compound & system & method & remark & segregation energy from a substitutional site in bulk Au (negative if bound) (most stable site) [eV] \\
\hline
Pb at the Σ9 symmetric tilt grain boundary with [1-10] tilt axis and (221) habit plane in fcc Au & one segregated atom for every 0.77 nm² of boundary & DFT-r2SCAN & this method missed its lab check & -0.53 \\